Within r2SCAN meta-GGA, the 121Sb Mössbauer parameters of Li3PuSb2 (P-3m1) is found to have a Sb IS vs. InSb of 1.52 mm/s, a nuclear quadrupole coupling constant of antimony of -1.50 mm/s, a Vzz at the Sb nucleus of 3.43 ×10²¹ V/m² and an asymmetry parameter of the electric field gradient at Sb of 0.57.

Fe7CoN2 (Fm-3m) was studied in r2SCAN + SOC, where its spin magnetization equals 2.23 T.

Within r2SCAN meta-GGA, HfPtAl2 (Cmcm) is found to have a number of electrons in occupied 5d states per Hf atom of 3.0, an occupied Hf 5d band centre relative to EF of -2.82 eV, a number of electrons in occupied 5d states per Pt atom of 8.9, an occupied Pt 5d band centre relative to EF of -4.83 eV, a number of electrons in occupied 3p states per Al atom of 2.3 and an occupied Al 3p band centre relative to EF of -4.01 eV.

Mg8Ir4B (Fd-3m) was studied in r2SCAN meta-GGA, where its Vzz at the B nucleus equals 0.00 ×10²¹ V/m².

Ti2Fe2CoIrAl2 (P-4m2) was studied in r2SCAN meta-GGA, where its E above hull equals 11 meV per atom, its atomisation energy per atom equals 5.33 eV/atom, its crystal density equals 8.46 g cm⁻³ and its formation energy per atom including spin-orbit coupling equals -0.615 eV/atom.

Within r2SCAN meta-GGA, Nb5Rh4Au (P4/mmm) is found to have a number of electrons in occupied 4d states per Nb atom of 4.2, an occupied Nb 4d band centre relative to EF of -2.39 eV, a number of electrons in occupied 4d states per Rh atom of 8.2, an occupied Rh 4d band centre relative to EF of -3.01 eV, a number of electrons in occupied 5d states per Au atom of 9.5 and an occupied Au 5d band centre relative to EF of -5.34 eV.

Within r2SCAN meta-GGA, Ca2MgAu3Ga4 (P-4m2) is found to have an average partial charge on calcium by Bader partitioning of 1.43 e, an average partial charge on magnesium by Bader partitioning of 1.52 e, an average partial charge on gold by Bader partitioning of -1.36 e and an average partial charge on gallium by Bader partitioning of -0.07 e.

Y2Pt4In3Si (P-4m2) was studied in r2SCAN meta-GGA, where its elastic stiffness constant C11 equals 144 GPa, its elastic stiffness constant C12 equals 98.8 GPa, its elastic stiffness constant C13 equals 120 GPa, its elastic stiffness constant C33 equals 156 GPa, its elastic stiffness constant C44 equals 30.7 GPa and its elastic stiffness constant C66 equals 46.5 GPa.